Simulation summary

Formula  System  Theory  Remark  Nuclear quadrupole coupling constant C_Q of ¹⁷O [MHz]
amorphous InGaZnO4 of low density (5.24 g/cm³)  O atom (bonded to 2 Ga and 1 Zn; 3.58 Å from the defect) at interstitial H (charge -1; as H on metal; nearest metals Zn at 1.7 Å, Zn at 1.8 Å, Zn at 2.9 Å, In at 3.0 Å and Ga at 3.6 Å)  LAK on r²SCAN geometries  such values missed their lab check; a learned potential made the glass; usually not the lowest form at this charge; includes a lasting rearrangement of the glass  3.93